First-principles data

Within r²SCAN, substitutional Ga on the Zn site complexed with substitutional Cu on the Zn site in wurtzite ZnO (q = 0) (remark: such values missed their lab check) is found to have an initial-state O 1s binding-energy shift from the perfect crystal (one atom 1.2 Å from the defect's centre) of 0.02 eV, an initial-state O 1s binding-energy shift from the perfect crystal (one atom 2.4 Å from the defect's centre) of -0.15 eV, an initial-state O 1s binding-energy shift from the perfect crystal (one atom 2.5 Å from the defect's centre, the lower in value of 2 sorts there) of -0.50 eV, an initial-state O 1s binding-energy shift from the perfect crystal (one atom 2.5 Å from the defect's centre, the higher in value of 2 sorts there) of 0.58 eV, an initial-state O 1s binding-energy shift from the perfect crystal (one atom 2.7 Å from the defect's centre) of 0.56 eV and an initial-state O 1s binding-energy shift from the perfect crystal (one atom 3.4 Å from the defect's centre) of -0.20 eV.